DFT results

Compound; Space group; System; Method; Remark; Substitution energy [eV]
GeSi2N4; Pm; S replacing N (site 2 of 8), 1 in every 16 substituted; DFT-PBEsol; doubtful; 3.30
Hf2SeTe3; P3m1; Sb replacing Te (site 3 of 3), 1 in every 12 substituted; PET-MAD-S 1.6 (machine-learned potential); doubtful: it includes the strain energy of another functional's geometry; 1.18
IrPtCu2Al8; C222; Sn replacing Al (next to 11 Al, 2 Cu and 2 Ir), 1 in every 24 substituted; DFT-PBE; -; 0.68
Ga3AlN4; P-43m; Si substituting for Al, 1 in 4; DFT (LDA); doubtful: it includes the strain energy of another functional's geometry; 1.90
LaAl2Ge2; P-3m1; Lu replacing La, 1 in every 6 substituted; PET-OMat-S (machine-learned potential); -; 0.78
MoReS2Te2; Imm2; In substituting for Mo, 1 in 4; r²SCAN+D3(BJ)-ATM; doubtful: it includes the strain energy of another functional's geometry; 1.80
GaAlNP; R3m; Si replacing Al, 1 in every 7 substituted; DFT-PBE; -; 2.14
AgSnSe2; R-3m; Sb replacing Sn, 1 in every 7 substituted; rSCAN; doubtful: it includes the strain energy of another functional's geometry; 0.50